First-principles data

Q: What does ωB97X-D3(BJ) give for the gas-phase abstraction Ga(C2H5)3 + H → Ga(C2H4)(C2H5)2 + H2?
A: The molar reaction entropy ΔrS at T = 298 K and p = 1 bar is 13.8 J/(mol K) and the change in zero-point energy on reaction is -5.2 kJ mol⁻¹.

Q: What does ωB97X-D3(BJ) give for the gas-phase oxidative addition Ir(EtCp) + CH4 → IrH(EtCp)(CH3)?
A: The molar reaction entropy ΔrS at T = 298 K and p = 1 bar is -157.3 J/(mol K) and the change in zero-point energy on reaction is 2.0 kJ mol⁻¹.

Q: What does ωB97X-D3(BJ) give for vapor-phase SiH2 insertion into a bond of Nb(CH3)3Cl2 producing Nb(SiH2CH3)(CH3)2Cl2?
A: The molar reaction entropy ΔrS at T = 298 K and p = 1 bar is -167.4 J/(mol K) and the change in zero-point energy on reaction is 22.9 kJ mol⁻¹.

Task: estimate the ωB97X-D3(BJ) result for the gas-phase conversion of Rh(acac) to RhH(SiHCl2)(acac) by oxidative addition of SiH2Cl2 (acac: acetylacetonate) (remark: a ground state's spin is unsure; the bond is only partly broken in the product).
Answer: molar reaction entropy ΔrS at T = 298 K and p = 1 bar -188.5 J/(mol K) and change in zero-point energy on reaction 6.2 kJ mol⁻¹